Formula & Symmetry & Case & Functional & Remark & Result \\
\hline
one tantalum atom on free-standing monolayer 1H-MoSe2 with a vacancy of one molybdenum and all its six selenium neighbours & - & - & HSE06+rVV10 on r2SCAN+rVV10 geometries & not checked against measurements; the empty opening is metastable; leaving the opening costs more & penetration barrier through the sheet from the landing site 0.96 eV \\
N substituting for one Ru atom 3.9 Å beneath the stepped Ru(10-15) surface & - & off-site relaxation of N & BEEF-vdW on rescaled rev-vdW-DF2 geometries & the same calculation in rev-vdW-DF2 missed its lab check on pure metals & ΔE_sub (N from NH3(g) − 3/2 H2(g), Ru to Ru(s)) 3.76 eV \\
the gas-phase reaction GeCl3(OSiH3) → GeCl2(OSiH3) + Cl & - & - & a collision-limit estimate on r2SCAN-D4//PBE0-D3(BJ) & not checked against measurements & upper limit of log10 k∞ (k∞ in s⁻¹) at 200 °C -23.9; upper limit of log10 k∞ (k∞ in s⁻¹) at 300 °C -16.8; upper limit of log10 k∞ (k∞ in s⁻¹) at 400 °C -11.8 \\
Ce-alloyed polar Pca2₁ ZrO2 with Ce on 12.5% of cation sites & - & fully relaxed, one Zr28Ce4O64 special quasirandom structure (SQS), single-domain, x_1 along the long axis and x_3 along P, with P referenced to fluorite & DFT (LDA) & not checked against measurements & piezoelectric coefficient d33 -4.3 pm/V; piezoelectric coefficient d31 0.6 pm/V; piezoelectric coefficient d32 -2.6 pm/V; piezoelectric coefficient d15 -0.7 pm/V; piezoelectric coefficient d24 10.1 pm/V; d33,f of a substrate-clamped film along the c axis -5.08 pm/V \\
gas-phase abstraction Cu(iPr-amd) + H → Cu(CH3CH(CH2)NC(CH3)NCH(CH3)CH3) + H2 & - & iPr-amd: N,N'-diisopropylacetamidinate & ωB97X-D3(BJ) & - & Δ‡S at 298 K and 1 bar (doublet PES, referenced to separated reactants) -109.5 J/(mol K); ZPE correction to the doublet barrier height measured from the isolated reactants -0.8 kJ mol⁻¹ \\
Rh & Fm-3m & (7 -1 1) free surface, unreconstructed (100) vicinal & r2SCAN+rVV10 on rescaled PBEsol geometries & not checked against measurements & work function 5.02 eV \\
gas-phase reaction SiCl3(CH2CH2CH3) + Si(OCH3)(OSiH3)3 → SiCl2(OCH3)(CH2CH2CH3) + SiCl(OSiH3)3 & - & second reactant: a molecular model of a methoxy group; surface modeled: silica & CCSD(T)//ωB97X-D3(BJ) & not checked against measurements & ΔrH(298 K) -5.6 kJ mol⁻¹ \\
a-InGaZnO4 (low density, 5.53 g/cc) & - & In atom (neighbours O at 2.10, 2.10, 2.13, 2.18 and 2.21 Å; nearest metal Ga at 2.91 Å; 4.75 Å from the defect) at an O vacancy (charge +1; the missing O was bonded to 2 In and 1 Ga; nearest metals In at 2.0 Å, Ga at 2.0 Å, In at 2.7 Å, Ga at 2.9 Å and Zn at 3.3 Å) & DFT-r2SCAN & a learned potential made the glass; this form is never the stable one in HSE06 & integrated s spin density within the atom's PAW sphere 0.003 electrons; on-site p spin magnetisation within the PAW radius 0.003 electrons; net spin of d character in the atom's projector augmented-wave sphere 0.001 electrons \\
Nb & Im-3m & W replacing Nb at the coherent twin interface with (112) twin plane, with an in-plane translation away from the ideal structure & RPBE on r2SCAN geometries & not checked against measurements & segregation energy at the site closest to the fault plane (negative = bound) 0.125 eV; segregation energy at the lowest-energy site near the fault (negative = bound) 0.021 eV \\
Ce-alloyed polar Pca2₁ Hf0.5Zr0.5O2 with Ce on 6.25% of cation sites & - & film orientation (111), biaxial strain 0%, alloy model: one Hf15Zr15Ce2O64 SQS, domain state: single, tensor axes: 1 = long axis, 3 = P direction from the fluorite reference & DFT-r2SCAN & not checked against measurements & stress-form piezoelectric constant (e33) -1.39 C/m²; stress-form piezoelectric constant (e31) -1.82 C/m²; stress-form piezoelectric constant (e32) -1.64 C/m²; stress-form piezoelectric constant (e15) -0.25 C/m²; stress-form piezoelectric constant (e24) 0.68 C/m² \\
a-GaZnO (Ga:Zn = 5:1) & - & O atom (bonded to 3 Ga; 3.75 Å from the defect) at an O vacancy (charge +2; the missing O was bonded to 2 Ga and 1 Zn; nearest metals Ga at 2.0 Å, Zn at 2.4 Å, Ga at 2.9 Å, Ga at 3.0 Å and Ga at 3.1 Å) & DFT-r2SCAN & not checked against measurements; a learned potential made the glass; includes a lasting rearrangement of the glass; without the cell's charged background, about 0.2 eV higher per unit of positive charge; with the core hole its sign may differ & O 1s binding energy shift in the initial-state approximation, relative to the O mean in the pristine film 0.73 eV; O 1s binding energy shift in the initial-state approximation, relative to the same atom without the defect 0.05 eV \\
(001) face of bare monoclinic WO3 & - & ordered monolayer of the thiol C12H26S (R-SH → RS* + H*, R = dodecyl, H* on a surface anion) & rev-vdW-DF2 & not checked against measurements; a small difference, which magnifies errors; at one density or more, protons moved, so the layer isn't quite the equation's product & ΔE per added molecule (1.84 → 3.69 molecules/nm², ΔE < 0 favorable) -1.9 eV \\
amorphous multicomponent oxide with In, Ga and Zn cations in a mole ratio of 3:1:2 & - & O atom (neighbours Zn at 1.89 Å (which has 4 O), Zn at 1.91 Å (5 O), In at 2.10 Å (6 O); 3.59 Å from the defect) at an O vacancy holding one H (charge -1; as H on metal; the missing O was bonded to 3 In and 1 Zn; nearest metals In at 1.7 Å, In at 2.1 Å, In at 2.5 Å, In at 2.7 Å and Zn at 3.7 Å) & HSE06 on r2SCAN geometries & such values missed their lab check; a learned potential made the glass; it may ionize in a larger cell; metals trap two of the electrons, and in HSE06 such forms are almost never as stable as charge +1 & ¹⁷O quadrupolar coupling constant C_Q 3.72 MHz; asymmetry parameter of the nuclear quadrupole interaction 0.55 \\
hydroxylated monoclinic HfO2(-111), with 2.3 terminal OH and 2.3 bridging OH per nm² & - & O atom (bonded to 2 H, and to Hf of the surface; donating an H bond to O) of intact adsorbed H2O, coverage 0.76 per nm² & r2SCAN on r2SCAN+rVV10 geometries & - & Q_Bader of O (ground state) -1.32 e; q_Bader(O) with the core hole (hole charge included) -0.89 e; gain in QTAIM electron population of the adsorbate due to the core hole (exaggerates the charge transfer) 0.21 \\
bare (110) face of molybdenum & - & reaction Ru(EtCp)2 → C14H17Ru* + H* (by C-H scission; Ru(EtCp)2 = bis(ethylcyclopentadienyl)ruthenium) at a full inhibitor layer of butanal (bound by butanal → C4H7O* + ½ H2; 5.9 per nm²), less one molecule per cell,, surface cell area 1.54 nm² & rev-vdW-DF2//r2SCAN+rVV10 & not checked against measurements & ΔE‡ relative to the separated reactants 1.45 eV; ETS − EIS, with the adsorbed state as initial state (IS) 2.06 eV; ETS(inhibited) − ETS(uninhibited), each at its best site 4.15 eV; reaction energy to the adsorbed products, relative to the separated reactants 0.72 eV \\
CH3C(O)CHCHCHCH* + O* → CH3C(O)CHCCHCH* + OH* on Ir(111) & - & - & rev-vdW-DF2 & not checked against measurements & reaction energy at infinite separation of the adsorbed species -0.03 eV \\
an isolated pair of neutral K and V atoms & - & lowest electronic state found, relative to the separate atoms & scalar-relativistic MP2 & not checked against measurements; less sure, as one determinant describes the pair poorly & pair interaction energy at an interatomic distance of 2 Å 2.026 eV; pair interaction energy at an interatomic distance of 2.2 Å 1.001 eV; pair interaction energy at an interatomic distance of 2.4 Å 0.351 eV; pair interaction energy at an interatomic distance of 2.6 Å -0.053 eV \\
an O vacancy with added 2 F near the interface of amorphous HfO2 on amorphous InGa3Zn2O8 & - & 6.3 Å into the amorphous InGa3Zn2O8 from interface 1 & HISS & one site in one model; a nearby site is lower; a lower state of another sort isn't counted; a lower structure may be missing; not checked against measurements & binding energy of 2 F relative to free atoms (positive = bound), with the Fermi level at the valence band maximum of amorphous InGa3Zn2O8 3.89 eV; Eb relative to 2 free F atoms (positive if bound), EF at midgap of a-InGa3Zn2O8 7.71 eV \\
adsorbate-free W (110) facet & - & C atom (in C8H23N4Zr; bonded to H and N, and to 3 W of the surface) of reacted Zr(NMe2)4 (split into C8H23N4Zr (on W) and H (on W)), areal coverage of 0.88 per square nanometer & RPBE ΔSCF on r2SCAN+rVV10 geometries & not checked against measurements; other products may be lower & ΔEB(C 1s) relative to C bound to 3 H and N in TDMAZr vapor, vacuum-referenced by adding the adsorbate-free surface's work function -1.71 eV \\
amorphous multicomponent oxide with In, Ga and Zn cations in a mole ratio of 2:1:3 & - & In atom (bonded to 6 O; 3.92 Å from the defect) at interstitial H (charge -1; as H on metal; nearest metals Zn at 1.6 Å, Zn at 1.9 Å, Zn at 2.1 Å, Zn at 2.3 Å and Zn at 3.0 Å) & LAK on r2SCAN geometries & such values missed their lab check, which had only other elements; a learned potential made the glass; usually not the lowest form at this charge & ¹¹⁵In quadrupolar coupling constant C_Q -127 MHz \\
bilayer of H-WSTe (Te-W-S from the bottom) on WSe2 midway between AbA BcB and AbA CaC stacking & - & atomic planes listed from the bottom, A/B/C for anions, layers strained to share one in-plane unit cell & rev-vdW-DF2 in Quantum ESPRESSO on VASP's geometries & not checked against measurements; sensitive to the choice of valence shells & energy difference ΔE with respect to the AbA BcB stacking order 9.57 meV per unit cell \\
methylated a-SiO2 representing SiOCH, with surface densities of 2.8 nm⁻² for Si-CH3 and 1.4 nm⁻² for OH & - & butanal adsorbed, at a gas pressure of 10 Pa, in a 1.45 nm² simulation cell & transition-state theory on rev-vdW-DF2//r2SCAN+rVV10 & not checked against measurements; one patch of a glass that a learned potential made; the slab may have a lower form & log10 of the fractional coverage of physisorbed or chemisorbed intact molecules in equilibrium with the gas at 250 °C, not counting reactions -6.3 \\
reactant complex (RC) of WCl5(g) + cyclo[OSiH2OSiH2](g) → W(OSiH2OSiH2Cl)Cl4(g) & - & doublet; second reactant: a molecular model of a siloxane ring of two Si; surface modeled: silica & ωB97X-D3(BJ) & - & Si–Cl distance (bond formed in the reaction) 3.12 Å; MBO(Si–Cl) for the bond formed during the reaction 0.10 \\
W2N & I41/amd & geometry optimized at the r²SCAN level & DFT-HSE06 & the lattice has imaginary phonons at 295 K in one or more functionals & product of bulk resistivity and electron mean free path for current along a, with constant mean free path 8.30 ×10⁻¹⁶ Ω m²; product of bulk resistivity and electron mean free path for current along c, with constant mean free path 10.8 ×10⁻¹⁶ Ω m²; resistivity-mean free path product ρλ in the constant-λ approximation (from the orientationally averaged conductivity) 8.99 ×10⁻¹⁶ Ω m² \\